Calculated properties

- lanthanum copper iridium germanide (LaCuIrGe2) (space group No. 119), (100) facet, 6.3 Å film: rev-vdW-DF2 work function 3.75 eV
- Ti5Ru6Al (space group Immm), (001) surface, 6.4 Å film: HSE12s work function 4.72 eV
- intermetallic RhPt2Zn3 (space group No. 123), (110) facet, 10.7 Å film: r2SCAN+SOC work function 4.98 eV
- yttrium nickel silicide (Y3Ni2Si2) (space group No. 71), (010) facet, 6.1 Å film: DFT (PBEsol) work function 3.68 eV
- Mg3Sc3Pd2Au (space group P-62m), (10-10) surface, 6.2 Å film: r2SCAN+SOC work function 3.42 eV
- intermetallic NiAl2 (space group No. 139), (100) facet, 8.0 Å film: mBEEF work function 4.76 eV
- magnesium tin antimonide (MgSn2Sb2) (space group No. 36), (100) facet, 7.1 Å film: DFT (r2SCAN) work function 4.33 eV
- barium palladium germanide (Ba2PdGe), film with its surfaces parallel to the (11-20) planes, about 9 Å thick (on the ordered crystal's own axes), with Au for the outermost Pd: vdW-DF-cx work function 1.97 eV
- intermetallic Ag5Al3, film with its surfaces parallel to the (100) planes, about 9 Å thick ({103} on the underlying tetragonal axes), with Au for the outermost Ag: HSE12 work function 4.54 eV
- AgCu5 (space group Cmmm), (010) surface, 16.4 Å film: hybrid DFT (HSE06) work function 4.26 eV
- intermetallic RhPt2Ni2Al5, film with its surfaces parallel to the (110) planes, about 8 Å thick (on the ordered crystal's own axes), with Co for the outermost Pt: hybrid DFT (HSE06) (remark: doubtful) work function 4.78 eV
- tantalum tungsten carbide (Ta3WC3) (space group No. 160), (11-20) facet, 7.7 Å film: DFT (PBEsol) work function 4.15 eV
- intermetallic Zr3Rh2NiGa3 (space group No. 189), (10-10) facet, 18.5 Å film: DFT (PBEsol) work function 3.93 eV
- titanium vanadium tungsten nitride (TiV2WN2) (space group No. 44), (010) facet, 8.4 Å film: DFT (PBEsol) work function 3.90 eV
- zirconium chromium nitride (Zr2CrN3) (space group No. 71), (010) facet, 9.0 Å film: r2SCAN+rVV10 work function 2.48 eV
- intermetallic TiZnGa (space group No. 187), (11-20) facet, 8.4 Å film: DFT (PBEsol) work function 4.62 eV
- MgSc2Au4In, (11-20) film, about 12 Å thick ({110} on the underlying cubic axes), with Al for the outermost In: HSEsol work function 4.04 eV
- intermetallic V3Ru2Fe2 (space group No. 166), (0001) facet, 5.9 Å film: r2SCAN+rVV10 (remark: doubtful) work function 4.08 eV
- Ni3Cu2Ga (space group Cmmm), (100) surface, 7.3 Å film: HSEsol+SOC work function 4.81 eV
- MgLaIrGe2 (space group I-4m2), (100) surface, 10.4 Å film: r2SCAN+SOC work function 3.72 eV
- intermetallic Ni4AgAl5 (space group No. 123), (110) facet, 8.1 Å film: DFT (LDA) work function 4.69 eV
- CaRhSb2 (space group P4/nmm), (100) surface, 10.8 Å film: DFT (LDA) work function 4.30 eV
- intermetallic PdAu8, film with its surfaces parallel to the (110) planes, about 12 Å thick ({100} on the underlying cubic axes), with Pt for the outermost Au: DFT (PBEsol) work function 5.89 eV
- NbCoGe (space group Pnma), (001) surface, 10.6 Å film: hybrid DFT (HSE06) work function 3.91 eV